Formula; Space group; System; Theory; Remark; Solute-vacancy binding energy (positive if they attract) [eV]
tantalum nitride (TaN); No. 187; antimony diffusing by the vacancy mechanism, on the Ta sublattice, in a pair with one Ta vacancy; PBEsol on r2SCAN geometries; not checked against measurements; 0.51
ruthenium monosilicide (RuSi); No. 221; lithium diffusing by the vacancy mechanism, on the Si sublattice, in a pair with one Si vacancy; r2SCAN meta-GGA; "not checked against measurements; may not be converged with the cell's size"; -0.44
Ti₂CN; No. 141; germanium diffusing by the vacancy mechanism, ordered alloy, substitutional on the Ti site, paired with a Ti vacancy; RPBE on r2SCAN geometries; not checked against measurements; 0.28
Ni3Si; Pm-3m; Rh migration by the vacancy mechanism, on Ni's site, paired with a vacancy of Ni; PBEsol on r2SCAN geometries; not checked against measurements; 0.08
Ta2AlC; P63/mmc; Rh migration by the vacancy mechanism, on Al's site, paired with a vacancy of Al; optB86b-vdW on r2SCAN geometries; "not checked against measurements; the host rearranges differently round the pair and the lone vacancy"; -0.10
Nb2N; P-31m; Au migration by the vacancy mechanism, on Nb's site, paired with a vacancy of Nb; RPBE on r2SCAN geometries; not checked against measurements; 0.57
TiSi2; Cmcm; Pd migration by the vacancy mechanism, on Ti's site, paired with a vacancy of Ti, axes a < c < b; PBEsol on r2SCAN geometries; not checked against measurements; 0.26
ZrB2; P6/mmm; Fe migration by the vacancy mechanism, on Zr's site, paired with a vacancy of Zr; optB86b-vdW on r2SCAN geometries; "not checked against measurements; may not be converged with the cell's size"; 0.04
iridium oxide (IrO₂); No. 136; sodium diffusing by the vacancy mechanism, on the Ir sublattice, in a pair with one Ir vacancy; optB86b-vdW on r2SCAN geometries; "not checked against measurements; a structure wasn't relaxed in its final electronic state"; 0.04
scandium trialuminide (Al₃Sc); No. 221; calcium diffusing by the vacancy mechanism, on the Al sublattice, in a pair with one Al vacancy; optB86b-vdW on r2SCAN geometries; not checked against measurements; 0.45
zirconium nitride (ZrN); No. 225; bismuth diffusing by the vacancy mechanism, on the N sublattice, in a pair with one N vacancy; r2SCAN meta-GGA; not checked against measurements; 0.26
molybdenum mononitride (MoN); No. 62; beryllium diffusing by the vacancy mechanism, substituting for Mo, with an Mo vacancy partner, cell setting b < c < a; PBEsol on r2SCAN geometries; "not checked against measurements; the perfect host can distort, which makes this less sure; a structure wasn't relaxed in its final electronic state"; 1.03
ruthenium aluminide (RuAl); No. 221; indium diffusing by the vacancy mechanism, on the Ru sublattice, in a pair with one Ru vacancy; r2SCAN meta-GGA; not checked against measurements; 0.24
Nb4N3; I4/mmm; Re migration by the vacancy mechanism, on Nb's site, paired with a vacancy of Nb; PBEsol on r2SCAN geometries; not checked against measurements; 0.15
hafnium carbide (HfC); No. 225; tin diffusing by the vacancy mechanism, on the Hf sublattice, in a pair with one Hf vacancy; PBEsol on r2SCAN geometries; "not checked against measurements; a lower resting form isn't counted"; 1.51
TiSi; Pnma; Cr migration by the vacancy mechanism, on Ti's site, paired with a vacancy of Ti, axes b < c < a; PBEsol on r2SCAN geometries; not checked against measurements; 0.28